Calculated properties

crystal  symmetry  measured  theory  result
ZnMnN2  P1  -  r2SCAN  density 5.51 g/cm³; atomization energy per atom 3.79 eV/atom; N(EF) 0.141 per eV per atom
UAsN  #129  -  r2SCAN  density 10.88 g/cm³; atomization energy per atom 5.56 eV/atom
Nb2CCl2  #166  -  r2SCAN+rVV10  density 5.32 g/cm³; energy relative to competing phases -19 meV per atom; atomization energy per atom 6.03 eV/atom; N(EF) 0.34 per eV per atom
V3O5  Cmcm  V3O5 (P2/c): density 4.73 g/cm³  r2SCAN  density 4.38 g/cm³; energy relative to competing phases 20 meV per atom; atomization energy per atom 6.17 eV/atom; N(EF) 0.21 per eV per atom